Computed values

compound & space group & case & theory & result & expt. \\
\hline
NdAuOS & P4/nmm & - & DFT (PBEsol) & ρ_calc 9.553 g/cm³; mean distance to the closest neighbouring atom 2.492 Å; unit-cell parameter a 3.938 Å; unit-cell edge length c 8.727 Å; mean Au-site bond distance (CN = 8) 2.736 Å & - \\
tetragonal hafnium zirconium chromium nitride (Hf2ZrCr2N5) & I4/mmm, tetragonal & with the lattice vectors of Hf2ZrTi2N5 & DFT (PBE) & mean distance to the closest neighbouring atom 2.115 Å; mean Cr-site bond distance (CN = 6) 2.185 Å & - \\
cubic calcium titanate & - & - & GW (G0W0 from PBE) & calculated Eg^dir 3.839 eV & CaTiO3 (orthorhombic perovskite, Pnma): smallest direct gap = 3.5 eV (Gamma-Gamma, approximate) \\
trigonal ZrSiCSn & P3m1, trigonal & with the lattice vectors of GeSiCSn & BLYP+SOC & density of states N(E) averaged over approximately EF ± 0.4 eV 0.569 states/eV per atom & - \\